Simulation summary

With HSE06 on r²SCAN geometries, we obtain for an O atom (bonded to 1 In, 1 Ga and 1 Zn; 3.73 Å from the defect) at interstitial H (charge +1; as a hydroxyl; nearest metals Ga at 2.4 Å, Zn at 2.4 Å, Zn at 2.5 Å, Zn at 2.8 Å and Ga at 2.9 Å) in InGaZnO4 in the amorphous state (remark: such values missed their lab check; a learned potential made the glass) an electric quadrupole coupling constant C_Q of the O-17 nucleus of -3.13 MHz.